First-principles data

Zr_Ir^{×} in zirconium iridium nitride (Zr3IrN) in Cmcm (calculated in a cell of 30 atoms) was studied in r²SCAN, where its average outward displacement of the defect's nearest neighbors equals 0.059 Å and its maximum host-atom displacement Δr_max equals 0.090 Å.

A neutral Ag vacancy in BaAg2BSe4 in I-42m (32-atom cell) was studied in r²SCAN, where its average outward displacement of the defect's nearest neighbors equals -0.015 Å and its maximum host-atom displacement Δr_max equals 0.372 Å.

Within r²SCAN, V_Ca^{×} in calcium rhodium aluminum silicide (Ca2Rh3AlSi4) in P-4m2 (calculated in a cell of 30 atoms) is found to have an average outward displacement of the defect's nearest neighbors of -0.022 Å and a maximum host-atom displacement Δr_max of 0.100 Å.

A neutral O vacancy (site 1 of 3) in BaGeAs2O8 in C2/m (36-atom cell) was studied in HSE, where its average outward displacement of the defect's nearest neighbors equals -0.045 Å and its maximum host-atom displacement Δr_max equals 0.231 Å.

Within r²SCAN, V_Ti^{×} in Ti-Cu compound TiCu5 in F-43m (calculated in a cell of 24 atoms) is found to have an average outward displacement of the defect's nearest neighbors of 0.024 Å and a maximum host-atom displacement Δr_max of 0.081 Å.

Within r²SCAN, N_Ga^{×} (4-fold site) in barium gallium nitride (Ba6Ga5N) in R-3c (calculated in a cell of 24 atoms) is found to have an average outward displacement of the defect's nearest neighbors of 0.016 Å and a maximum host-atom displacement Δr_max of 0.156 Å.

Within r²SCAN, V_As^{×} in In4N2AsSb in Pmm2 (calculated in a cell of 32 atoms) is found to have an average outward displacement of the defect's nearest neighbors of -0.259 Å and a maximum host-atom displacement Δr_max of 0.480 Å.

Within GGA-PBEsol, V_Na^{×} in disodium tungstate in Fd-3m (calculated in a cell of 28 atoms) is found to have an average outward displacement of the defect's nearest neighbors of 0.102 Å and a maximum host-atom displacement Δr_max of 0.131 Å.

Within r²SCAN, V_C^{×} (next to 2 Ta, 2 Ti and 2 W) in tantalum tungsten titanium carbide (Ta2WTiC4) in Cmmm (calculated in a cell of 32 atoms) is found to have an average outward displacement of the defect's nearest neighbors of 0.109 Å and a maximum host-atom displacement Δr_max of 0.128 Å.

A neutral Au vacancy (site 4 of 7) in MnAu14Ge in Amm2 (32-atom cell) was studied in GGA-PBEsol, where its average outward displacement of the defect's nearest neighbors equals -0.062 Å and its maximum host-atom displacement Δr_max equals 0.179 Å.

Within r²SCAN, a neutral Ta vacancy in Ta2NbMo3 in P4/mmm (24-atom cell) is found to have an average outward displacement of the defect's nearest neighbors of -0.029 Å and a maximum host-atom displacement Δr_max of 0.033 Å.

Within r²SCAN, V_Zr^{×} (3-fold site) in zirconium indium nitride (Zr3InN2) in P63/mmc (calculated in a cell of 36 atoms) is found to have an average outward displacement of the defect's nearest neighbors of 0.081 Å and a maximum host-atom displacement Δr_max of 0.121 Å.

Cu_Si^{×} (next to 4 Ir and 1 Si) in strontium iridium copper silicide (Sr2Ir2CuSi3) in Amm2 (calculated in a cell of 32 atoms) was studied in r²SCAN, where its average outward displacement of the defect's nearest neighbors equals 0.050 Å and its maximum host-atom displacement Δr_max equals 0.095 Å.

A neutral Ga vacancy (site 2 of 3) in Zr4PtGa3 in Pmm2 (32-atom cell) was studied in GGA-PBEsol, where its average outward displacement of the defect's nearest neighbors equals -0.034 Å and its maximum host-atom displacement Δr_max equals 0.064 Å.

Within r²SCAN, V_Ru^{×} (next to 1 Al and 7 Ti) in Ti-Ru-Al compound Ti5Ru6Al in Immm (calculated in a cell of 24 atoms) is found to have an average outward displacement of the defect's nearest neighbors of -0.049 Å and a maximum host-atom displacement Δr_max of 0.059 Å.

Within r²SCAN, a neutral Ge vacancy (site 1 of 5) in Sn2Ge5Se2Te5 in Cm (42-atom cell) is found to have an average outward displacement of the defect's nearest neighbors of 0.069 Å and a maximum host-atom displacement Δr_max of 0.331 Å.